First-principles data

compound & space group & case & functional & remark & result \\
\hline
Nb & Im-3m & free-standing 2.05 nm diameter [100] nanowire, 60 atoms per repeat & RPBE on rescaled r2SCAN geometries & - & density of states at the Fermi level 1.24 states/(eV atom) \\
amorphous Ga-Zn oxide (Ga:Zn = 1:2) & - & O atom (bonded to 4 Zn; 2.82 Å from the defect) at an O vacancy holding one H (charge +1; as H on metal; the missing O was bonded to 1 Ga and 3 Zn; nearest metals Ga at 1.8 Å, Zn at 2.0 Å, Zn at 2.3 Å, Zn at 3.1 Å and Ga at 3.4 Å) & LAK on r2SCAN geometries & such values missed their lab check; a learned potential made the glass; includes a lasting rearrangement of the glass & oxygen-17 quadrupolar coupling C_Q 1.21 MHz \\